crystal & method & remark & result \\
\hline
fluorite-type RaF$_{2}$(111) on a rhombohedral SnSb$_{2}$Te$_{4}$(0001) substrate & r²SCAN+rVV10 & - & ideal work of separation (W$_{sep}$) 0.304 J/m2; minimum distance across the interface d$_{min}$ 3.53 Å; dipole-induced potential shift at the interface 0.0617 eV \\
hexagonal LiPd(10$\bar{1}$0) on a rhombohedral CsICl$_{2}$(01$\bar{1}$2) substrate & r²SCAN+rVV10 & this method failed a lab check: work of separation & ideal work of separation (W$_{sep}$) 2.12 J/m2 \\
AlB2-type ThNi$_{2}$(10$\bar{1}$0) on a cubic CsPbF$_{3}$(110) substrate, fit 2 & r²SCAN+rVV10 & this method failed a lab check: work of separation & ideal work of separation (W$_{sep}$) 1.58 J/m2 \\
cubic Si(111) on a rhombohedral Sb$_{2}$Te$_{3}$(0001) substrate & r²SCAN+rVV10 & - & ideal work of separation (W$_{sep}$) 0.812 J/m2; minimum distance across the interface d$_{min}$ 2.60 Å; dipole-induced potential shift at the interface 0.399 eV \\